r2SCAN+rVV10 gives cubic TaC(100) grown on cubic TiN(100) a work of separation of 3.34 J/m², a shortest distance across of 2.17 Å and a contact potential of 1.01 eV.
DFT-r2SCAN gives Ti3SiC2 on AlGaAs2(001) an interface energy of -0.612 J/m².
r2SCAN+rVV10 gives half-Heusler YNiSb(100) grown on tetragonal ThOTe(001) a work of separation of 0.889 J/m², a shortest distance across of 2.55 Å and an interface dipole of -0.536 eV.
r2SCAN+rVV10 with HSE06 band edges gives cubic PbTe(110) deposited on tetragonal CuGaSe2(110) a valence offset (film less substrate) of -0.0585 eV and a conduction offset (film less substrate) of -1.04 eV.